First-principles data

the gas-phase ion-pair formation e⁻ + BH2(NMe3) → BH(NMe3)⁺ + H⁻ + e⁻ was studied in CCSD(T)//ωB97X-D3(BJ) (remark: not checked against measurements), where its thermochemical threshold energy at 0 K equals 9.07 eV.
Within ωB97X-D3(BJ), gaseous RuO3⁻ (doublet, anion of: ruthenium trioxide) is found to have a zero-point energy of 0.202 eV.
The reaction Zr-O + NH3 → Zr-NH2 + H-O of one molecule with one Zr-O bond in ZrO2 (amorphous) (bond with the minimum transition-state energy among those sampled) was studied in PBE0-D3(BJ) on r2SCAN+rVV10 geometries (remark: barely checked against measurements; a learned potential made the glass; probably about 0.2 eV too low, to judge by coupled cluster on molecules; the search is unsure in glasses with a metal; the molecule may have easier ways to react; the attacked bond doesn't fully break; includes the molecule's move from another atom, where it may react more easily), where its activation barrier (from the molecule's lowest state beside the bond) equals 0.64 eV.
Within r2SCAN, Pd in Fm-3m, No. 225 (stretched along [110], otherwise unconstrained) (remark: a lower, probably false magnetic state was set aside; run without spin, though a magnetic state lies lower at the highest stress) is found to have a lowest phonon frequency (over a small supercell's wavevectors without the translations, negative if imaginary, at 8.8% tensile strain) of 1.70 THz.